First-principles data

Within DFT-r2SCAN, NiPd3Cu2In2 [Fmmm] is found to have a ΔEf of -0.3 eV atom⁻¹.